Computed values

Ga2Al2AsP3 (Pm) by MACE-MPA-0+D3(BJ) (machine-learned potential) -> excess enthalpy over a mechanical mixture of Pmn21 GaAlAs$_2$ and Pmn21 GaAlP$_2$ -3.501 meV per atom